DFT results

Crystal, System, Method, Remark, Initial-state ΔBE(O 1s) vs. the O mean in the defect-free film [eV], Change in the atom's initial-state O 1s binding energy on introducing the defect [eV]
InGaZnO4 (amorphous), "O atom (bonded to 1 In, 2 Ga and 1 Zn; 3.25 Å from the defect) at an O vacancy holding one H (charge +1; as H on metal; the missing O was bonded to 2 In and 1 Zn; nearest metals In at 2.1 Å, In at 2.1 Å, Zn at 2.3 Å, Ga at 2.9 Å and Zn at 3.1 Å)", r²SCAN, "not checked against measurements; a learned potential made the glass; the structure isn't a minimum in HSE06; without the cell's charged background, about 0.2 eV higher per unit of positive charge; with the core hole its sign may differ", 0.33, 0.07